Relaxed structures from a DFT study of an O vacancy near the interface of amorphous La2O3 on amorphous SiO2

They can include metastable forms and reference structures, such as a clean host or a free molecule. Learned potentials proposed many of the starting structures, and made any amorphous part.

A periodic cell (La36O123Si35), relaxed in r2SCAN:
194
Lattice="11 0 0 0 11 0 0 0 26.0342" pbc="T T T"
O 4.727 5.69 0.035
La 4.814 10.467 0.077
O 5.669 8.108 0.226
O 0.913 8.114 0.407
La 1.327 0.911 0.458
O 7.381 10.865 0.493
La 8.701 2.956 0.75
O 9.941 0.452 0.79
O 2.747 3.32 0.769
O 0.118 3.477 0.811
La 10.438 6.168 0.879
O 2.947 10.508 1.138
La 2.931 6.956 1.276
O 6.147 3.155 1.433
O 8.79 4.924 2.167
La 7.19 9.038 2.333
O 5.357 10.564 2.405
O 1.094 5.99 2.491
La 6.417 5.229 2.648
O 8.618 2.081 2.839
O 1.331 1.204 2.868
O 4.075 5.622 2.882
O 9.436 8.285 2.989
La 10.089 0.147 3.267
La 2.546 3.756 3.319
O 2.85 8.263 3.285
La 6.364 1.484 3.452
La 3.05 10.739 3.573
O 6.409 7.395 3.76
La 0.57 7.731 3.959
O 4.025 2.173 4.079
O 7.938 10.378 4.178
La 9.402 3.852 4.385
O 6.83 3.97 4.482
O 0.685 9.988 4.624
La 4.111 7.024 4.819
O 0.802 3.805 4.942
O 10.036 1.611 5.091
La 8.331 8.005 5.357
O 3.524 4.906 5.572
O 9.456 5.987 5.664
O 6.346 1.319 5.796
La 1.164 1.619 5.94
O 1.851 7.424 5.946
O 2.977 10.848 6.074
La 5.242 3.36 6.179
La 8.436 0.547 6.413
La 1.411 5.246 6.803
O 9.394 9.185 6.989
La 1.232 9.481 7.002
O 8.712 3.082 7.488
O 1.585 2.999 7.721
O 10.838 0.575 7.819
La 4.858 10.574 7.773
La 8.489 5.34 7.906
O 6.093 4.602 8.195
O 4.848 1.858 8.26
O 7.354 0.174 8.482
O 10.79 5.402 8.579
O 2.765 9.69 8.617
O 2.833 5.494 8.836
La 7.037 2.436 9.192
La 10.607 2.834 9.156
La 4.837 6.644 9.185
La 9.455 10.153 9.296
La 3.217 3.043 9.387
O 5.154 9.042 9.752
O 8.541 4.355 10.088
O 9.228 1.349 10.305
La 1.129 6.13 10.44
O 0.21 8.696 10.589
O 1.179 3.743 10.719
O 2.61 1.219 10.842
La 2.763 9.779 10.862
O 6.168 6.548 11.118
O 3.198 7.234 11.188
O 4.191 3.821 11.539
O 8.539 9.854 11.511
O 6.547 2.36 11.576
La 6.39 8.878 11.618
La 8.043 5.274 12.057
La 8.568 1.151 12.408
Si 5.415 3.162 12.402
O 4.83 10.526 12.401
La 2.017 2.579 12.54
O 10.711 6.243 12.649
La 10.302 8.757 12.731
La 4.26 6.086 12.846
O 0.074 1.485 13.131
O 1.577 9.737 13.141
O 6.043 4.42 13.194
O 8.893 3.391 13.294
O 1.98 5.018 13.285
O 8.209 7.543 13.341
O 4.627 2.073 13.373
Si 4.774 0.466 13.687
Si 0.601 5.626 13.862
O 5.694 7.732 13.858
O 9.594 10.69 14.146
O 3.411 0.201 14.527
O 6.168 0.319 14.565
Si 10.675 0.81 14.557
Si 7.147 7.726 14.557
Si 2.105 10.228 14.57
Si 9.489 3.522 14.779
O 10.761 4.547 14.757
O 0.977 6.879 14.902
O 0.964 0.145 15.32
O 9.972 2.073 15.373
O 3.547 6.385 15.443
O 2.55 8.921 15.439
O 7.407 9.126 15.361
O 8.284 4.093 15.723
O 7.393 6.579 15.69
Si 2.242 7.384 15.77
Si 6.733 10.49 15.86
O 5.635 4.747 16.191
Si 7.233 5.136 16.366
Si 4.234 5.418 16.612
O 7.803 0.364 16.712
O 5.456 10.191 16.817
O 3.088 4.322 16.948
O 2.083 7.307 17.386
O 0.957 2.898 17.735
O 4.48 6.388 17.887
Si 8.277 1.131 18.047
O 7.588 5.164 17.963
O 9.889 1.313 18.14
O 7.561 2.578 18.167
Si 2.365 3.554 18.173
Si 3.337 7.42 18.426
Si 5.195 9.87 18.372
O 3.921 8.904 18.512
O 3.404 2.402 18.612
Si 10.747 2.54 18.758
O 9.748 3.814 18.924
Si 8.126 3.933 18.866
O 6.538 9.166 18.991
O 4.852 0.243 19.167
O 7.855 0.351 19.395
O 1.96 4.558 19.394
Si 3.786 1.305 19.73
O 2.877 6.953 19.879
Si 7.577 9.898 20.005
O 2.457 0.519 20.215
O 0.39 2.161 20.21
O 9.016 9.184 20.262
O 7.578 4.057 20.379
Si 2.518 5.534 20.554
Si 1.124 0.968 21.034
O 4.437 2.145 20.963
O 3.859 4.804 21.083
O 0.069 10.759 21.096
O 0.293 8.165 21.255
Si 10.247 9.396 21.322
O 6.741 10.051 21.377
Si 4.415 3.502 21.838
O 1.512 5.923 21.776
Si 7.457 3.805 21.959
Si 1.32 7.468 22.302
O 2.83 8.119 22.296
O 8.043 2.35 22.414
O 5.886 3.833 22.383
O 1.654 1.457 22.488
O 8.166 5.004 22.756
O 9.561 9.475 22.775
Si 6.298 10.045 22.901
O 3.507 3.268 23.162
O 4.75 9.661 23.195
O 6.417 0.527 23.535
Si 3.84 8.346 23.517
Si 2.468 2.118 23.724
O 7.187 8.973 23.721
Si 7.6 1.63 23.812
O 4.846 7.129 23.841
O 0.808 7.74 23.81
O 9.084 7.129 23.929
Si 8.779 8.697 23.933
Si 8.375 5.688 24.204
O 8.844 0.833 24.499
O 1.368 2.92 24.63
O 3.374 1.26 24.754
O 7.041 2.706 24.844
O 0.923 10.292 24.823
O 6.965 6.047 24.94
O 3.012 8.633 24.903
Si 1.296 8.778 25.027
O 9.249 4.86 25.23
Si 5.582 6.815 25.283
O 9.16 9.292 25.391
La 4.904 3.404 25.639
O 1.52 5.465 25.747
Si 8.832 10.844 25.83
Si 1.432 3.899 25.995

A periodic cell (La36O123Si35, charge +2), relaxed in HSE06:
194
Lattice="11 0 0 0 11 0 0 0 26.0342" pbc="T T T"
Si 1.369 3.859 0.034
O 5.621 8.111 0.238
O 0.905 8.151 0.296
La 1.289 0.819 0.431
O 7.37 10.803 0.519
La 8.734 2.957 0.791
O 2.732 3.365 0.843
O 9.914 0.399 0.86
O 0.118 3.249 0.866
La 10.329 6.364 0.882
O 3.013 10.453 1.043
La 2.827 7.057 1.203
O 6.082 3.319 1.581
O 8.846 4.887 2.237
La 7.151 9.056 2.336
O 1.062 6.05 2.446
O 5.379 10.674 2.385
La 6.55 5.331 2.745
O 9.329 8.076 2.695
O 1.24 0.737 2.919
O 8.605 2.061 2.941
O 4.152 5.837 2.887
La 10.033 0.101 3.321
La 2.706 4.014 3.262
O 2.703 8.311 3.323
La 3.202 10.675 3.385
La 6.393 1.56 3.464
La 0.485 7.526 4.092
O 6.405 7.533 4.063
O 7.87 10.386 4.151
O 3.709 2.232 4.263
La 9.566 3.941 4.326
O 6.888 4.042 4.511
O 0.97 4.008 4.837
La 4.085 7.154 4.764
O 10.306 1.704 5.062
O 10.559 9.396 5.121
La 8.473 8.207 5.348
O 9.63 6.116 5.518
La 1.514 1.788 5.633
O 3.682 5.063 5.603
O 6.326 1.41 5.784
O 2.695 10.7 5.808
O 1.905 7.442 6.046
La 5.368 3.533 6.233
La 8.566 0.944 6.413
La 1.565 5.255 6.885
La 1.261 9.526 7.1
O 8.765 3.079 7.464
O 1.525 2.88 7.688
O 8.478 8.042 7.661
O 10.44 10.977 7.774
La 8.669 5.673 7.892
La 5.04 10.75 7.863
O 6.272 4.902 8.039
O 7.313 0.245 8.312
O 4.921 2.004 8.313
O 10.905 5.418 8.592
O 2.943 9.957 8.646
O 2.907 5.392 8.882
La 7.116 2.656 9.214
La 10.557 2.951 9.201
La 9.037 9.914 9.201
La 4.902 6.611 9.289
La 3.109 2.926 9.44
O 5.575 8.89 9.46
O 8.565 4.49 10.061
O 9.086 1.454 10.225
La 1.213 6.125 10.527
O 0.343 8.623 10.633
O 1.135 3.736 10.744
O 2.489 1.213 10.921
La 2.533 9.822 10.902
O 3.304 7.274 11.145
O 6.154 6.515 11.202
O 6.542 2.398 11.532
O 4.169 3.813 11.494
O 8.451 9.83 11.491
La 6.331 8.845 11.665
La 8.038 5.284 12.119
La 8.571 1.169 12.35
O 4.762 10.495 12.336
Si 5.384 3.153 12.367
La 1.974 2.622 12.614
O 10.661 6.266 12.659
La 10.244 8.755 12.727
La 4.275 6.081 12.901
O 0.063 1.495 13.12
O 5.997 4.402 13.18
O 1.952 5.1 13.189
O 1.482 9.695 13.154
O 4.594 2.04 13.302
O 8.86 3.384 13.286
O 8.153 7.564 13.332
Si 4.716 0.433 13.633
Si 0.577 5.643 13.85
O 5.67 7.726 13.887
O 9.573 10.693 14.067
O 3.334 0.189 14.444
O 6.086 0.27 14.527
Si 10.643 0.801 14.534
Si 7.126 7.745 14.589
Si 2.046 10.199 14.568
O 10.793 4.485 14.684
Si 9.479 3.511 14.765
O 0.953 6.851 14.921
O 0.912 0.121 15.31
O 9.938 2.056 15.344
O 3.521 6.349 15.44
O 2.527 8.893 15.409
O 7.378 9.154 15.364
O 8.311 4.141 15.708
O 7.41 6.6 15.702
Si 2.225 7.361 15.779
Si 6.69 10.518 15.858
O 5.658 4.773 16.189
Si 7.253 5.158 16.39
Si 4.24 5.404 16.621
O 7.762 0.44 16.651
O 5.448 10.222 16.849
O 3.122 4.284 16.952
O 2.079 7.302 17.386
O 0.967 2.877 17.733
O 4.479 6.395 17.871
Si 8.261 1.162 18.01
O 7.613 5.178 17.98
O 9.872 1.329 18.112
O 7.563 2.611 18.181
Si 2.377 3.524 18.175
Si 3.337 7.418 18.421
Si 5.181 9.872 18.399
O 3.91 8.902 18.5
O 3.402 2.371 18.632
Si 10.75 2.533 18.753
O 9.77 3.82 18.918
Si 8.153 3.949 18.89
O 6.515 9.153 19.018
O 4.832 0.223 19.218
O 7.827 0.346 19.324
O 1.972 4.54 19.377
Si 3.771 1.292 19.768
O 2.891 6.931 19.867
Si 7.583 9.911 19.977
O 0.374 2.147 20.208
O 9.031 9.219 20.221
O 2.441 0.516 20.261
O 7.643 4.068 20.42
Si 2.516 5.517 20.536
O 4.414 2.14 20.998
Si 1.111 0.983 21.068
O 3.834 4.789 21.109
O 0.315 8.192 21.168
O 0.052 10.783 21.175
Si 10.248 9.398 21.293
O 6.799 10.106 21.376
O 1.495 5.93 21.736
Si 4.41 3.501 21.861
Si 7.461 3.823 21.992
Si 1.329 7.485 22.212
O 2.842 8.129 22.224
O 5.886 3.846 22.376
O 1.656 1.506 22.511
O 8.027 2.381 22.508
O 9.548 9.372 22.743
O 8.143 5.008 22.838
Si 6.319 10.06 22.877
O 4.759 9.692 23.145
O 3.539 3.276 23.217
Si 3.85 8.369 23.435
O 6.429 0.513 23.584
O 0.805 7.766 23.716
O 7.175 8.977 23.717
Si 2.479 2.136 23.753
O 4.876 7.182 23.791
Si 7.573 1.648 23.885
Si 8.759 8.68 23.935
O 9.022 7.11 24.084
Si 8.301 5.669 24.296
O 8.833 0.885 24.588
O 1.385 2.909 24.688
O 3.38 1.273 24.79
O 3.006 8.652 24.813
O 0.925 10.321 24.755
Si 1.296 8.802 24.91
O 6.976 2.666 24.961
O 6.863 5.984 25.014
Si 5.504 6.837 25.267
O 9.16 4.868 25.361
O 9.173 9.315 25.364
La 4.877 3.492 25.7
O 1.353 5.428 25.846
Si 8.822 10.83 25.86
O 4.533 5.762 25.982
La 4.849 10.494 25.973

A periodic cell (La36O123Si35, charge +2), relaxed in HSE06:
194
Lattice="11 0 0 0 11 0 0 0 26.0342" pbc="T T T"
Si 1.419 3.807 0.049
O 4.487 5.841 0.004
O 0.881 8.116 0.24
O 5.614 8.161 0.246
La 1.322 0.729 0.453
O 7.39 10.828 0.538
La 10.502 6.183 0.72
O 9.929 0.466 0.842
La 8.7 2.987 0.782
O 2.748 3.268 0.871
O 0.102 3.411 0.904
O 3.025 10.276 1.044
La 2.867 7.302 1.28
O 6.118 3.467 1.594
O 8.877 5.018 2.201
O 5.382 10.817 2.36
O 1.089 6.15 2.459
La 7.158 9.169 2.486
La 6.585 5.483 2.78
O 1.236 0.675 2.917
O 8.608 2.162 2.916
O 4.195 5.992 2.905
O 9.361 8.536 2.9
La 2.749 4.156 3.24
La 9.994 0.097 3.319
O 2.69 8.406 3.38
La 3.246 10.705 3.381
La 6.383 1.702 3.467
La 0.259 7.557 4.125
O 3.691 2.292 4.203
O 6.396 7.705 4.208
O 7.809 10.618 4.208
La 9.621 4.01 4.255
O 6.891 4.179 4.516
O 1.006 4.018 4.789
La 4.04 7.272 4.815
O 10.299 1.744 5.048
O 10.481 9.517 5.35
La 1.558 1.777 5.505
O 9.687 6.164 5.463
O 3.693 5.13 5.567
La 8.374 8.546 5.706
O 6.38 1.649 5.784
O 2.803 10.685 5.819
O 1.837 7.454 6.044
La 5.399 3.66 6.245
La 8.529 1.041 6.385
La 1.619 5.23 6.841
La 1.31 9.544 7.078
O 7.492 10.226 7.369
O 1.733 2.804 7.571
O 8.815 3.113 7.601
La 8.864 5.664 7.902
O 9.021 7.925 7.892
La 5.133 10.602 7.864
O 10.644 0.286 7.955
O 6.235 4.955 8.078
O 5.162 1.843 8.456
O -0.001 5.207 8.564
O 3.059 9.694 8.6
O 2.952 5.288 8.877
La 10.71 2.541 8.974
La 9.26 9.843 9.198
La 7.137 2.998 9.332
La 4.859 6.644 9.334
La 3.237 2.825 9.38
O 5.666 8.912 9.505
O 8.891 1.43 10.065
O 8.44 4.757 10.169
La 1.215 5.843 10.5
O 0.221 8.901 10.55
O 1.173 3.547 10.649
O 2.513 1.117 10.817
La 2.498 9.749 10.847
O 3.207 7.206 11.111
O 6.045 6.536 11.285
O 8.459 9.847 11.44
O 4.165 3.769 11.481
O 6.561 2.435 11.601
La 6.361 8.863 11.705
La 7.998 5.352 12.247
La 8.559 1.172 12.271
O 4.758 10.476 12.339
Si 5.362 3.151 12.409
La 1.991 2.522 12.541
O 10.63 6.267 12.638
La 10.239 8.777 12.689
La 4.235 6.096 12.908
O 0.045 1.446 13.062
O 1.883 5.019 13.111
O 1.496 9.637 13.126
O 5.918 4.409 13.243
O 4.569 2.012 13.311
O 8.844 3.358 13.274
O 8.126 7.64 13.351
Si 4.701 0.403 13.64
Si 0.547 5.614 13.814
O 5.646 7.727 13.932
O 9.523 10.688 14.028
O 3.311 0.158 14.437
O 6.068 0.24 14.536
Si 10.619 0.771 14.489
Si 2.035 10.152 14.546
Si 7.102 7.757 14.624
O 10.746 4.492 14.679
Si 9.463 3.481 14.754
O 0.969 6.808 14.882
O 0.877 0.066 15.26
O 9.958 2.034 15.317
O 3.508 6.302 15.438
O 2.518 8.855 15.399
O 7.348 9.135 15.448
O 8.289 4.086 15.707
O 7.426 6.552 15.662
Si 2.218 7.321 15.768
Si 6.662 10.519 15.886
O 5.656 4.744 16.202
Si 7.25 5.127 16.384
Si 4.232 5.364 16.623
O 7.738 0.453 16.657
O 5.411 10.251 16.873
O 3.12 4.239 16.956
O 2.064 7.267 17.375
O 0.948 2.846 17.738
O 4.465 6.366 17.865
Si 8.236 1.161 18.024
O 7.621 5.174 17.97
O 9.846 1.323 18.123
O 7.541 2.61 18.204
Si 2.362 3.486 18.176
Si 3.321 7.386 18.413
Si 5.154 9.855 18.414
O 3.891 8.871 18.493
O 3.381 2.333 18.648
Si 10.731 2.52 18.766
O 9.756 3.81 18.937
Si 8.14 3.95 18.899
O 6.497 9.133 19.009
O 4.801 0.184 19.265
O 7.797 0.332 19.328
O 1.951 4.512 19.366
Si 3.735 1.257 19.794
O 2.878 6.893 19.858
Si 7.572 9.886 19.965
O 0.355 2.136 20.222
O 9.026 9.201 20.186
O 2.399 0.483 20.27
O 7.609 4.089 20.42
Si 2.483 5.486 20.53
O 4.365 2.106 21.029
Si 1.08 0.966 21.084
O 3.776 4.748 21.139
O 0.324 8.199 21.128
O 0.005 10.781 21.195
Si 10.229 9.377 21.275
O 6.807 10.059 21.374
O 1.45 5.915 21.711
Si 4.362 3.466 21.892
Si 7.413 3.86 21.993
Si 1.322 7.475 22.176
O 2.846 8.09 22.204
O 5.84 3.835 22.38
O 1.639 1.48 22.523
O 8.011 2.443 22.536
O 9.517 9.308 22.716
O 8.043 5.095 22.813
Si 6.311 10.055 22.87
O 4.751 9.683 23.116
O 3.514 3.232 23.264
Si 3.849 8.356 23.417
O 6.422 0.522 23.546
O 0.779 7.755 23.673
Si 2.469 2.068 23.783
O 4.89 7.188 23.801
O 7.162 8.998 23.751
Si 7.54 1.67 23.886
Si 8.746 8.69 23.958
O 8.985 7.119 24.17
Si 8.241 5.68 24.297
O 8.81 0.927 24.588
O 1.366 2.808 24.744
O 0.92 10.305 24.736
O 3.366 1.186 24.802
O 2.985 8.633 24.776
Si 1.285 8.781 24.865
O 6.905 2.648 24.98
O 6.819 5.964 25.066
O 9.133 4.804 25.271
Si 5.481 6.872 25.3
O 9.2 9.37 25.346
La 4.879 3.593 25.734
O 1.485 5.366 25.79
Si 8.83 10.869 25.861
La 4.9 10.522 25.983

A periodic cell (La36O123Si35, charge +1, net moment 1 μB), relaxed in HSE06:
194
Lattice="11 0 0 0 11 0 0 0 26.0342" pbc="T T T"
Si 1.362 3.86 0.048
O 5.606 8.117 0.218
O 0.907 8.16 0.277
La 1.27 0.815 0.437
O 7.354 10.809 0.483
O 9.897 0.402 0.848
La 8.721 2.976 0.792
O 0.104 3.231 0.852
O 2.716 3.353 0.863
La 10.316 6.402 0.903
O 2.985 10.429 1.034
La 2.815 7.075 1.242
O 6.075 3.297 1.561
O 8.832 4.9 2.234
La 7.166 9.05 2.33
O 5.36 10.682 2.346
O 1.024 6.088 2.469
O 9.387 8.131 2.616
La 6.509 5.352 2.734
O 1.202 0.711 2.885
O 8.592 2.064 2.916
O 4.125 5.834 2.877
La 10 0.086 3.313
La 2.693 4.041 3.298
O 2.675 8.326 3.341
La 3.182 10.672 3.379
La 6.387 1.554 3.454
O 6.419 7.495 3.934
La 0.405 7.555 4.119
O 7.83 10.394 4.114
O 3.69 2.224 4.267
La 9.503 3.952 4.335
O 6.88 4.074 4.498
La 4.078 7.201 4.815
O 0.927 4.044 4.85
O 10.267 1.71 5.037
O 10.399 9.389 5.207
O 9.514 6.152 5.519
La 8.337 8.214 5.465
La 1.471 1.787 5.624
O 3.683 5.068 5.594
O 2.481 10.691 5.716
O 6.434 1.499 5.752
O 1.841 7.425 6.036
La 5.388 3.536 6.238
La 8.584 0.888 6.412
La 1.604 5.243 6.878
La 1.23 9.514 7.115
O 8.817 3.047 7.49
O 1.584 2.868 7.679
O 10.541 0.125 7.833
O 8.608 8.045 7.79
La 8.71 5.669 7.936
La 5.113 10.586 7.96
O 6.306 4.86 8.078
O 7.384 0.195 8.338
O 4.983 1.981 8.296
O 10.946 5.38 8.59
O 2.925 9.952 8.637
O 2.96 5.361 8.885
La 10.611 2.846 9.139
La 7.143 2.626 9.196
La 4.928 6.616 9.227
La 9.183 9.944 9.266
La 3.179 2.876 9.408
O 5.492 8.95 9.608
O 8.593 4.478 10.082
O 9.144 1.421 10.259
La 1.241 6.044 10.51
O 0.319 8.702 10.628
O 1.172 3.692 10.722
O 2.548 1.18 10.915
La 2.59 9.788 10.885
O 3.289 7.237 11.139
O 6.176 6.521 11.188
O 6.567 2.373 11.533
O 4.191 3.787 11.496
O 8.491 9.832 11.527
La 6.374 8.839 11.709
La 8.062 5.275 12.101
La 8.599 1.168 12.365
Si 5.413 3.134 12.364
O 4.782 10.473 12.376
La 2.011 2.594 12.581
O 10.692 6.253 12.646
La 10.29 8.756 12.733
La 4.302 6.064 12.858
O 0.094 1.49 13.137
O 6.025 4.388 13.17
O 1.974 5.07 13.185
O 1.529 9.703 13.161
O 4.625 2.031 13.315
O 8.885 3.383 13.301
O 8.195 7.554 13.355
Si 4.744 0.427 13.654
Si 0.604 5.631 13.838
O 5.703 7.691 13.903
O 9.604 10.69 14.096
O 3.372 0.191 14.486
O 6.125 0.273 14.537
Si 10.676 0.798 14.549
Si 7.159 7.727 14.6
Si 2.083 10.201 14.577
O 10.811 4.498 14.7
Si 9.508 3.51 14.775
O 0.986 6.851 14.898
O 0.945 0.115 15.325
O 9.976 2.059 15.361
O 3.547 6.337 15.428
O 2.559 8.888 15.415
O 7.396 9.14 15.377
O 8.338 4.126 15.728
O 7.445 6.592 15.724
Si 2.256 7.353 15.762
Si 6.719 10.511 15.861
O 5.684 4.761 16.187
Si 7.278 5.147 16.396
Si 4.264 5.394 16.607
O 7.793 0.429 16.658
O 5.469 10.229 16.848
O 3.147 4.273 16.943
O 2.1 7.284 17.371
O 0.985 2.868 17.727
O 4.501 6.385 17.86
Si 8.283 1.157 18.015
O 7.627 5.174 17.988
O 9.893 1.322 18.125
O 7.585 2.607 18.183
Si 2.394 3.52 18.165
Si 3.357 7.407 18.406
Si 5.195 9.868 18.392
O 3.927 8.893 18.482
O 3.414 2.368 18.633
Si 10.77 2.532 18.752
O 9.791 3.819 18.912
Si 8.173 3.945 18.892
O 6.529 9.15 19.01
O 4.836 0.214 19.215
O 7.836 0.347 19.327
O 1.979 4.545 19.357
Si 3.78 1.287 19.769
O 2.911 6.926 19.853
Si 7.593 9.909 19.973
O 0.396 2.155 20.208
O 9.043 9.218 20.206
O 2.449 0.514 20.263
O 7.667 4.071 20.419
Si 2.522 5.516 20.523
O 4.428 2.134 20.994
Si 1.122 0.986 21.073
O 3.833 4.778 21.094
O 0.321 8.196 21.154
O 0.057 10.788 21.163
Si 10.255 9.402 21.286
O 6.805 10.101 21.366
O 1.496 5.932 21.714
Si 4.415 3.497 21.856
Si 7.469 3.827 21.991
Si 1.333 7.487 22.201
O 2.846 8.126 22.204
O 5.891 3.856 22.354
O 1.66 1.509 22.513
O 8.03 2.383 22.496
O 9.547 9.382 22.728
O 8.145 5.013 22.836
Si 6.316 10.068 22.866
O 4.757 9.692 23.11
O 3.543 3.275 23.206
Si 3.851 8.374 23.42
O 6.421 0.526 23.557
O 0.809 7.768 23.701
O 7.174 8.989 23.705
Si 2.481 2.143 23.76
O 4.87 7.182 23.776
Si 7.566 1.654 23.876
Si 8.757 8.689 23.923
O 9.018 7.119 24.051
Si 8.298 5.682 24.293
O 8.827 0.885 24.566
O 1.393 2.931 24.683
O 0.921 10.326 24.729
O 3.38 1.28 24.793
O 3.006 8.665 24.79
O 6.968 2.679 24.94
Si 1.299 8.81 24.897
O 6.86 6.003 25.002
Si 5.49 6.839 25.259
O 9.173 9.322 25.348
O 9.159 4.889 25.359
La 4.858 3.483 25.725
Si 8.81 10.836 25.845
O 1.351 5.43 25.875
O 4.525 5.762 25.975
La 4.843 10.491 25.996

A periodic cell (La36O123Si35, charge +1, net moment 1 μB), relaxed in HSE06:
194
Lattice="11 0 0 0 11 0 0 0 26.0342" pbc="T T T"
La 4.774 10.471 0.046
O 4.736 5.701 0.06
O 5.632 8.13 0.247
O 0.921 8.066 0.389
La 1.305 0.883 0.454
O 7.363 10.845 0.506
O 9.918 0.432 0.821
La 8.681 2.96 0.752
O 2.744 3.277 0.809
O 0.111 3.485 0.808
La 10.488 6.104 0.863
O 2.943 10.52 1.148
La 2.926 6.957 1.279
O 6.16 3.201 1.451
O 8.8 4.934 2.187
La 7.125 9.115 2.341
O 5.343 10.602 2.413
O 1.103 6.029 2.52
La 6.434 5.239 2.645
O 8.621 2.101 2.844
O 1.296 1.154 2.873
O 4.079 5.639 2.897
O 9.43 8.38 3.146
La 10.075 0.151 3.285
La 2.564 3.772 3.344
O 2.852 8.286 3.299
La 6.364 1.518 3.459
La 3.058 10.777 3.554
O 6.39 7.424 3.787
La 0.61 7.782 3.987
O 4.008 2.175 4.068
O 7.866 10.455 4.149
La 9.409 3.858 4.368
O 6.828 3.985 4.473
O 0.673 10.012 4.722
La 4.099 7.024 4.786
O 0.817 3.793 4.959
O 10.01 1.628 5.104
La 8.306 7.985 5.266
O 3.545 4.916 5.579
O 9.395 5.986 5.681
O 6.33 1.343 5.809
La 1.115 1.605 5.932
O 1.863 7.421 5.968
O 3.055 10.818 6.098
La 5.275 3.401 6.186
La 8.406 0.535 6.386
La 1.463 5.221 6.828
O 8.996 9.194 7.043
La 1.452 9.515 7.053
O 8.786 3.137 7.536
O 1.546 2.963 7.731
O 10.88 0.443 7.797
La 4.991 10.639 7.798
La 8.566 5.373 7.906
O 6.205 4.741 8.077
O 4.883 1.94 8.284
O 7.332 0.301 8.463
O 10.849 5.427 8.601
O 2.993 9.695 8.698
O 2.858 5.43 8.85
La 7.07 2.515 9.19
La 10.606 2.855 9.182
La 4.866 6.644 9.201
La 9.413 10.179 9.262
La 3.169 2.978 9.403
O 5.619 8.844 9.481
O 8.554 4.401 10.109
O 9.229 1.36 10.285
La 1.2 6.081 10.461
O 0.257 8.847 10.575
O 1.168 3.753 10.734
O 2.506 1.215 10.866
La 2.543 9.828 10.915
O 3.267 7.272 11.135
O 6.15 6.501 11.157
O 4.176 3.793 11.505
O 8.503 9.845 11.473
O 6.543 2.356 11.551
La 6.38 8.847 11.587
La 8.014 5.258 12.089
O 4.791 10.484 12.336
La 8.567 1.155 12.383
Si 5.392 3.133 12.374
La 2.001 2.618 12.572
O 10.717 6.296 12.636
La 10.243 8.773 12.718
La 4.283 6.09 12.842
O 0.094 1.49 13.13
O 6.004 4.386 13.18
O 1.976 5.071 13.217
O 1.494 9.672 13.177
O 4.597 2.026 13.315
O 8.868 3.367 13.286
O 8.179 7.55 13.317
Si 4.736 0.417 13.631
Si 0.602 5.651 13.837
O 5.684 7.713 13.857
O 9.586 10.707 14.094
O 3.36 0.162 14.452
O 6.11 0.272 14.531
Si 10.67 0.81 14.543
Si 7.136 7.731 14.555
Si 2.062 10.191 14.582
O 10.777 4.52 14.676
Si 9.49 3.517 14.758
O 0.974 6.849 14.925
O 0.934 0.124 15.323
O 7.394 9.137 15.342
O 9.97 2.072 15.353
O 3.542 6.362 15.444
O 2.534 8.898 15.447
O 8.31 4.123 15.703
O 7.409 6.589 15.681
Si 2.24 7.358 15.785
Si 6.704 10.493 15.847
O 5.657 4.761 16.189
Si 7.253 5.149 16.369
Si 4.245 5.406 16.616
O 7.768 0.398 16.674
O 5.451 10.182 16.824
O 3.115 4.296 16.949
O 2.088 7.285 17.396
O 0.966 2.884 17.73
O 4.484 6.378 17.885
Si 8.268 1.135 18.023
O 7.615 5.165 17.961
O 9.879 1.313 18.115
O 7.566 2.584 18.176
Si 2.374 3.535 18.17
Si 3.343 7.403 18.431
Si 5.192 9.856 18.378
O 3.922 8.887 18.51
O 3.402 2.378 18.613
Si 10.751 2.526 18.746
O 9.765 3.806 18.914
Si 8.147 3.934 18.869
O 6.532 9.147 18.994
O 4.843 0.223 19.173
O 7.85 0.328 19.352
O 1.97 4.544 19.382
Si 3.784 1.289 19.735
O 2.892 6.932 19.883
Si 7.579 9.888 19.99
O 2.457 0.511 20.231
O 0.386 2.141 20.198
O 9.02 9.186 20.259
O 7.62 4.065 20.389
Si 2.512 5.517 20.55
Si 1.123 0.963 21.038
O 4.434 2.133 20.962
O 3.831 4.779 21.109
O 0.07 10.757 21.112
O 0.3 8.17 21.248
Si 10.249 9.394 21.317
O 6.75 10.054 21.365
Si 4.417 3.483 21.841
O 1.499 5.92 21.76
Si 7.462 3.821 21.965
Si 1.325 7.463 22.284
O 2.838 8.104 22.291
O 5.888 3.834 22.358
O 1.653 1.46 22.494
O 8.043 2.375 22.453
O 8.139 5.026 22.78
O 9.566 9.464 22.773
Si 6.308 10.034 22.885
O 3.542 3.229 23.187
O 4.761 9.65 23.193
O 6.434 0.509 23.532
Si 3.844 8.341 23.509
Si 2.48 2.096 23.73
O 7.192 8.958 23.701
Si 7.581 1.637 23.829
O 0.822 7.729 23.796
O 4.84 7.127 23.863
Si 8.781 8.695 23.929
O 9.097 7.131 23.957
Si 8.362 5.705 24.223
O 8.829 0.87 24.546
O 1.391 2.898 24.652
O 3.366 1.23 24.77
O 6.987 2.684 24.872
O 3.013 8.642 24.892
O 0.913 10.267 24.856
O 6.97 6.091 24.976
Si 1.298 8.754 25.017
O 9.218 4.859 25.25
Si 5.575 6.835 25.303
O 9.145 9.307 25.383
La 4.89 3.422 25.667
O 1.563 5.43 25.785
Si 8.813 10.845 25.844
Si 1.45 3.864 26.016
